[r²SCAN] In2GaSb3 (space group Cc), +0.5% biaxial strain in the (010) plane: lattice constant a = 13.63 Å, lattice constant b = 7.807 Å, lattice constant c = 8.741 Å, density = 5.544 g/cm³, mean distance to the nearest neighbour = 2.720 Å, shortest distance from Sb to its first shell of neighbours = 2.659 Å
[PBE] CdZnO2 (space group Pmc21, orthorhombic): lattice constant a = 3.440 Å, lattice constant b = 6.072 Å, lattice constant c = 5.580 Å, density = 5.979 g/cm³, mean distance to the nearest neighbour = 2.057 Å, shortest distance from Cd to another atom = 2.214 Å
[PBE] Sr2RuNbO6 (space group P4/mmm, tetragonal): lattice constant a = 4.032 Å, lattice constant c = 7.976 Å, density = 5.958 g/cm³, mean distance to the nearest neighbour = 2.137 Å
[r²SCAN] MgScS2I (space group I-4m2): lattice constant a = 4.268 Å, lattice constant c = 14.75 Å, density = 3.217 g/cm³, mean distance to the nearest neighbour = 2.563 Å, shortest distance from S to its first shell of neighbours = 2.441 Å, longest distance from S to its first shell of neighbours = 2.471 Å